| Formula | Case | Method | Remark | Result |
|---|---|---|---|---|
| a-HfO₂ (6.7 OH/nm²) | Cl atom (bonded to Mo; accepting an H bond from O) of intact adsorbed MoOCl4, θ = 0.84 nm⁻² | r2SCAN on r2SCAN+rVV10 geometries | one small patch, and a learned potential made the glass; at best metastable, as a reacted form is lower; a bond of the surface opens | atoms-in-molecules (AIM) charge on Cl in the ground state -0.69 e; final-state partial charge on Cl from Bader analysis, including the charge of the core hole 0.01 e; Bader electrons gained by the adsorbate upon core-hole creation (overestimates the charge transfer) 0.17 |
| non-crystalline InGaZnO₄ formed by cooling at 3 kelvin per picosecond | In atom (neighbours O at 2.04, 2.06, 2.13, 2.17 and 2.27 Å; nearest metal Zn at 3.05 Å; 3.22 Å from the defect) at an O vacancy (charge +1; the missing O was bonded to 1 In and 2 Ga; nearest metals Ga at 1.8 Å, Ga at 2.0 Å, In at 2.5 Å, In at 3.2 Å and Ga at 3.7 Å) | DFT (r2SCAN) | not checked against measurements; a learned potential made the glass; this method's Ga and In couplings were 30 to 70% too small in two measured radicals; the isotropic part lacks core polarization; this form is never the stable one in HSE06 | ¹¹⁵In isotropic hyperfine coupling constant -38.1 MHz; principal hyperfine parameter Aii of ¹¹⁵In (smallest in magnitude) -36.7 MHz; intermediate-magnitude principal value of the ¹¹⁵In hyperfine tensor -37.3 MHz; A_max(¹¹⁵In) (hyperfine principal value of largest magnitude) -40.1 MHz |
| amorphous In-Ga-Zn oxide (In:Ga:Zn = 4:2:3) | O atom (bonded to 2 In and 2 Zn; 2.53 Å from the defect) at an O vacancy holding one H (charge -1; as H on metal; the missing O was bonded to 3 In; nearest metals In at 1.4 Å, In at 2.1 Å, In at 2.3 Å, Zn at 2.9 Å and Zn at 3.3 Å) | DFT (r2SCAN) | not checked against measurements; a learned potential made the glass; it may ionize in a larger cell; metals trap two of the electrons, and in HSE06 such forms are almost never as stable as charge +1; without the cell's charged background, about 0.2 eV higher per unit of positive charge; with the core hole its sign may differ | initial-state contribution to the O 1s binding energy shift from the average over O atoms in the defect-free film -0.13 eV; initial-state chemical shift of the O 1s XPS binding energy from the same atom's defect-free value -0.05 eV |
| tetragonal (P42/nmc) Hf0.5Zr0.5O2 with Ti on 6.25% of the cation sites | clamped to the polar phase's (001) plane at 0% biaxial strain, in its own lowest orientation, one quasi-random Hf15Zr15Ti2O64 cell | DFT (PBEsol) | not checked against measurements | shortest cell edge in the pseudocubic setting 5.014 Å; intermediate edge length of the pseudocubic cell 5.058 Å; longest pseudocubic lattice constant 5.234 Å |
| gaseous tantalum pentabromide (TaBr5) | Ta atom (bonded to 5 Br), isolated gas-phase molecule | PBEsol ΔSCF on r2SCAN+rVV10 geometries | its lab check passed, but lacked some of these elements; its calibration, in a metal, may not carry over; less sure for a transition metal in a compound | Ta 4f7/2 BE (vs. E_vac, one-point calibration to experiment) 32.60 eV |
| silicon | vanadium in an interstitial position, charge +1, spin 2, about D2d symmetry, nucleus: Si with 4 Si at 2.35 to 2.36 Å, 4.52 Å from the atom with the most spin, mean of 8 alike | DD-PBE0 on HSE06 geometries | the ground state is unsure | spin-up minus spin-down electron count in the atom's Voronoi cell 0.008 electrons |
| a-SiO₂ | reaction Si-O + HCl → Si-Cl + H-O of one molecule with one Si-O bond, at one Si–O–Si linkage of 143°, 1.63 Å breaking bond selected for a low-energy final state, target Si bonded to 4 O, leaving O to 2 Si | r2SCAN+rVV10 | a learned potential made the glass | ΔZPE of the pre-reaction complex (vs. free molecule + bare glass) 0.05 eV; ZPE(TS) − ZPE(free gas) − ZPE(empty glass) 0.03 eV; ZPE correction to the reaction energy (from the gas-phase molecule and pristine glass) 0.13 eV |
| the reaction Rh(hfac)* → Rh(CF3C(O)CC(CF3)O)* + H* on Rh(211) | hfac: hexafluoroacetylacetonate | r2SCAN+rVV10//rev-vdW-DF2 | the same calculation in rev-vdW-DF2 missed its lab check; the slab's lower magnetic state isn't used | transition-state energy relative to the adsorbed reactant 0.98 eV |
| clean W(110) | reaction Hf(NMe2)4 → Hf(NMe2)3* + NMe2* (Hf(NMe2)4 = tetrakis(dimethylamido)hafnium) at a full inhibitor layer of isopropanol (bound by iPrOH → C3H7O* + ½ H2; 4.0 per nm²), less one molecule per cell,, 1.48 nm² supercell | r2SCAN+rVV10 | not checked against measurements; the inhibitors move aside, over an unknown barrier | transition-state energy referenced to the reactants at infinite separation 0.74 eV; barrier height measured from the adsorbed state 1.46 eV; change in transition-state energy on inhibition, inhibited minus uninhibited, most favourable site on each surface 4.32 eV |
| RuCl₂(CO)₃(ad) + SiH₃(ad) → RuCl(CO)₃(ad) + SiH₃Cl(ad) on RuSi(110) (CsCl prototype, Ru/Si termination) | - | r2SCAN+rVV10//rev-vdW-DF2 | the same calculation in rev-vdW-DF2 missed its lab check; a lower path, on which other bonds change too, may exist; a much lower path may exist | barrier height from the separately adsorbed reactants 1.57 eV |
| gaseous GaCl2(OH) | name: dichloro(hydroxo)gallium | PBE0-D3(BJ)//ωB97X-D3(BJ) | not checked against measurements | vertical ionization energy 11.52 eV; adiabatic ionisation potential (AIP) 10.98 eV; EA_vert 0.33 eV; EA_adiab 1.54 eV; negative-ion vertical detachment energy 2.88 eV |
| freestanding (001)-oriented Hf₀.₅Zr₀.₅O₂ thin film 2 cation layers thick, cut from the ferroelectric orthorhombic Pca2_1 phase | polar axis ∥ c, alternating Hf/Zr planes, relaxed in-plane cell, as-cut areas, clean, +/− faces from as-cut P | LDA on r2SCAN+rVV10 geometries | not checked against measurements | parent-crystal ΔE vs. bulk monoclinic (P21/c) 43.9 meV per cation |